Computed values

Task: estimate the HSE06 result for triclinic C14H14FNO2 (space group P-1, no. 2).
Answer: calculated E_gap 5.1 eV

Task: estimate the HSE06 result for monoclinic NbNpBa2O6 (space group C2/m, no. 12).
Answer: calculated E_gap 0.8 eV

Task: estimate the HSE06 result for monoclinic Co3AsO8 (space group C2/m, no. 12).
Answer: calculated E_gap 2.6 eV

Q: What does r2SCAN give for orthorhombic Zn2HfSc2 (space group Cmcm, no. 63)?
A: The calculated E_gap is 0.0 eV.

Q: What does HSE06 give for monoclinic Sn4Sr4O11 (space group Pm, no. 6)?
A: The calculated E_gap is 0.6 eV.

Task: estimate the HSE06 result for triclinic KSbO5H4 (space group P-1, no. 2).
Answer: calculated E_gap 5.3 eV

Q: What does HSE06 give for triclinic C16H17CuNO4S (space group P-1, no. 2)?
A: The calculated E_gap is 3.0 eV.

Q: What does HSE06 give for Rb2NaScCl6 (space group Fm-3m)?
A: The calculated E_gap is 5.5 eV.

Task: estimate the HSE06 result for Na4La3CeSe8 (space group R-3m).
Answer: calculated E_gap 2.8 eV

Q: What does HSE06 give for orthorhombic C5H9ErN2O8 (space group C2221, no. 20) (remark: 4f levels left out)?
A: The calculated E_gap is 6.3 eV.

Q: What does r2SCAN give for trigonal TlAs3O8 (space group P-3, no. 147)?
A: The calculated E_gap is 2.7 eV.

Q: What does r2SCAN give for tetragonal Ga4Nb2Sc (space group I4/mmm, no. 139)?
A: The calculated E_gap is 0.0 eV.

Q: What does HSE06 give for orthorhombic BiMgBa2As (space group Cmc21, no. 36)?
A: The calculated E_gap is 0.8 eV.

Task: estimate the r2SCAN+rVV10 result for triclinic C12H16N2O2S (space group P-1, no. 2).
Answer: calculated E_gap 3.9 eV

Task: estimate the r2SCAN+rVV10 result for monoclinic AcLiI4 (space group C2/m, no. 12).
Answer: calculated E_gap 2.8 eV

Task: estimate the HSE06 result for monoclinic AlLaO3 (space group C2/c, no. 15).
Answer: calculated E_gap 6.2 eV
In the lab, AlLaO3 (amorphous) shows a band gap of 5.6 eV.

Task: estimate the HSE06 result for C8H15Cl3HgN2 (space group Cc).
Answer: calculated E_gap 4.5 eV

Q: What does r2SCAN give for triclinic PaLi7O6 (space group P1, no. 1)?
A: The calculated E_gap is 3.9 eV.

Task: estimate the HSE06 result for tetragonal HfO2 (space group P42/nmc, no. 137).
Answer: calculated E_gap 6.4 eV
Experimentally, HfO2 (amorphous) has a band gap of 5.7 eV (electron energy loss spectroscopy).

Task: estimate the HSE06 result for monoclinic TlN2H6Br (space group C2/c, no. 15).
Answer: calculated E_gap 4.5 eV

Task: estimate the HSE06 result for MgCd2Te3 (space group Cc).
Answer: calculated E_gap 2.1 eV

Q: What does HSE06 give for orthorhombic Sn3HgCs2S8 (space group P212121, no. 19)?
A: The calculated E_gap is 2.6 eV.
When it is measured, the band gap is 2.72 eV (orthorhombic).

Task: estimate the HSE06 result for tetragonal Au2CdBr4 (space group I-42m, no. 121).
Answer: calculated E_gap 1.7 eV

Task: estimate the HSE06 result for monoclinic Mn2CoTe4 (space group C2/m, no. 12).
Answer: calculated E_gap 0.0 eV

Task: estimate the r2SCAN result for MnIr3Al2 (space group P4/mmm).
Answer: calculated E_gap 0.0 eV

Task: estimate the GW (G₀W₀@r2SCAN) result for rhombohedral RhYSr3O6 (space group R-3c, no. 167).
Answer: calculated E_gap 4.3 eV

Task: estimate the r2SCAN result for orthorhombic SnSr6Ge2 (space group Immm, no. 71).
Answer: calculated E_gap 0.0 eV

Q: What does r2SCAN give for monoclinic ZnNi3Co (space group P21/m, no. 11)?
A: The calculated E_gap is 0.0 eV.

Task: estimate the HSE06 result for Ra2BiI (space group R-3m).
Answer: calculated E_gap 1.4 eV

Task: estimate the HSE06 result for FeAl2S4 (space group I-4).
Answer: calculated E_gap 3.1 eV

Q: What does HSE06 give for triclinic MnPO5H (space group P-1, no. 2)?
A: The calculated E_gap is 2.6 eV.

Q: What does HSE06 give for monoclinic GaYGe (space group Cc, no. 9)?
A: The calculated E_gap is 0.0 eV.